With LDA, we obtain for titanium monosilicide (Cmmm) a DOS within ~0.2 eV of E$_F$ of 0.552 states/eV per atom.